DFT results

When the neutral V$_\text{Ge}$ defect in Pd$_2$BaGe (space group P6$_3$/mmc) (relative to the pure elements, supercell of 32 atoms) is calculated with DFT-r2SCAN, the ΔE$_f$ is 2.3 eV.
We ran optB88-vdW on the neutral V$_\text{Si}$ defect (site 7 of 8) in GeSi$_4$C$_2$ (space group Cm) (relative to the pure elements, supercell of 42 atoms) (remark: doubtful: it includes the strain energy of another functional's geometry) and found that its ΔE$_f$ is 1.3 eV.
We ran SG4 on the neutral V$_\text{As}$ defect in In$_2$CdSiAs$_4$ (space group I$\bar{4}$2m) (relative to the pure elements, supercell of 32 atoms) (remark: doubtful: it includes the strain energy of another functional's geometry) and found that its ΔE$_f$ is 2.4 eV.
When the neutral V$_\text{Zr}$ defect (next to 5 N and 1 O) in Zr$_5$N$_5$O$_2$ (space group C2/m) (relative to the pure elements, supercell of 36 atoms) is calculated with DFT-r2SCAN, the ΔE$_f$ is 6.6 eV.
We ran PET-OMat-S (machine-learned potential) on the neutral V$_\text{Mn}$ defect (11-fold site) in Mn$_7$P$_4$ (space group P$\bar{6}$m2) (in the phosphorus-rich limit, using a cell of 33 atoms) and found that its ΔE$_f$ is 0.7 eV.
When the neutral Sn$_\text{Se}$ defect (site 3 of 8) in PtSn$_2$TiSe$_8$ (space group P1) (relative to the pure elements, supercell of 24 atoms) is calculated with rVV10, the ΔE$_f$ is 0.4 eV.
When the neutral V$_\text{B}$ defect in Ni$_2$RhScB (space group P4/mmm) (relative to the pure elements, supercell of 30 atoms) is calculated with DFT-HSE06 (remark: doubtful: it includes the strain energy of another functional's geometry), the ΔE$_f$ is -0.5 eV.
We ran DFT (LDA) on the neutral V$_\text{Si}$ defect in SnGe$_{10}$Si (space group P3m1) (relative to the pure elements, supercell of 48 atoms) (remark: doubtful: it includes the strain energy of another functional's geometry) and found that its ΔE$_f$ is 2.4 eV.
We ran DFT-HSE06 on a neutral Re-on-Si antisite (6-fold site) in TaReSi (space group P31m) (27-atom cell, from the pure elements) (remark: doubtful: it includes the strain energy of another functional's geometry) and found that its ΔE$_f$ is 2.7 eV.
When a neutral Ni-on-Co antisite in Ru2CoNi2Al3 (space group R3m) (32-atom cell, from the pure elements) is calculated with MACE-MPA-0 (machine-learned potential), the ΔE$_f$ is -0.2 eV.
When the neutral V$_\text{O}$ defect (next to 1 Cd and 3 Mg) in ZnMg$_4$CdO$_6$ (space group Cm) (relative to the pure elements, supercell of 36 atoms) is calculated with DFT-r2SCAN, the ΔE$_f$ is 4.9 eV.
We ran r2SCAN+SOC on the neutral Al$_\text{Ta}$ defect (site 4 of 4) in AlTa$_2$Zr$_2$C$_3$ (space group P3m1) (relative to the pure elements, supercell of 48 atoms) and found that its ΔE$_f$ is 2.5 eV.
We ran DFT (LDA) on a neutral Ag-on-Ge antisite in Ca4Ag3Ge (space group R-3m) (32-atom cell, from the pure elements) (remark: doubtful: it includes the strain energy of another functional's geometry) and found that its ΔE$_f$ is 0.9 eV.
When the neutral Al$_\text{In}$ defect (site 2 of 4) in ordered In$_{0.875}$Al$_{0.125}$Sb (space group Amm2) (relative to the pure elements, supercell of 32 atoms) is calculated with DFT-r2SCAN, the ΔE$_f$ is 0.0 eV.
When a neutral Sc vacancy (3-fold site) in Sc3C2Sb (space group P63/mmc) (36-atom cell, from the pure elements) is calculated with DFT-HSE06 (remark: doubtful: it includes the strain energy of another functional's geometry), the ΔE$_f$ is 6.8 eV.
We ran DFT-PBEsol on a neutral Ir vacancy in Y2Ir3Rh (space group R-3m) (24-atom cell, from the pure elements) and found that its ΔE$_f$ is 2.5 eV.
We ran DFT-PBEsol on the neutral Ir$_\text{Ta}$ defect in IrNb$_2$Ta (space group P4$_2$/mmc) (relative to the pure elements, supercell of 32 atoms) and found that its ΔE$_f$ is -0.1 eV.
We ran MACE-MPA-0+D3(BJ) (machine-learned potential) on the neutral V$_\text{Zn}$ defect (site 3 of 3) in Zn$_3$CdS$_3$Se (space group Pmm2) (relative to the pure elements, supercell of 32 atoms) and found that its ΔE$_f$ is 3.1 eV.
We ran DFT-HSE06 on a neutral Al vacancy (2-fold site) in CoAl5 (space group I4/mcm) (24-atom cell, Co-rich) (remark: doubtful: it includes the strain energy of another functional's geometry) and found that its ΔE$_f$ is 1.7 eV.
When the neutral V$_\text{Sc}$ defect in Bi$_3$ScS$_6$ (space group P2$_1$/m) (relative to the pure elements, supercell of 40 atoms) is calculated with DFT (LDA) (remark: doubtful: it includes the strain energy of another functional's geometry), the ΔE$_f$ is 7.2 eV.
When the neutral V$_\text{Si}$ defect (6-fold site) in Sc$_3$Si$_5$ (space group P1) (in the silicon-rich limit, using a cell of 32 atoms) is calculated with DFT-r2SCAN, the ΔE$_f$ is 1.0 eV.
When the neutral V$_\text{O}$ defect (3-fold site) in PtBi$_2$NiO$_6$ (space group R3) (relative to the pure elements, supercell of 30 atoms) is calculated with r2SCAN+rVV10 (remark: doubtful: it includes the strain energy of another functional's geometry), the ΔE$_f$ is 2.8 eV.
We ran DFT-HSE06 on the neutral V$_\text{Bi}$ defect (7-fold site) in Nb$_3$Bi$_4$LiO$_{14}$ (space group C2/c) (relative to the pure elements, supercell of 44 atoms) and found that its ΔE$_f$ is 5.6 eV.
We ran MACE-MPA-0+D3(BJ) (machine-learned potential) on the neutral V$_\text{O}$ defect (site 1 of 8) in ZnCdMg$_2$O$_4$ (space group Pm) (relative to the pure elements, supercell of 64 atoms) and found that its ΔE$_f$ is 3.3 eV.